Simulation summary

| Crystal | Theory | Remark | d_min(adatom–Al) at the lowest-energy adsorption site [Å] | Height above the topmost atom of the clean surface at the most stable adsorption site [Å] | Adatom spin moment magnitude (Hirshfeld) at the preferred adsorption site [μ_B] |
|---|---|---|---|---|---|
| isolated Co adatom on strained Al(111) (in-plane εxx = εyy = −1.5%) | r2SCAN+rVV10 | the adatom is metastable, as it's lower once it enters or rearranges the surface; functionals disagree on its spin | 2.37 | 1.64 | 1.91 |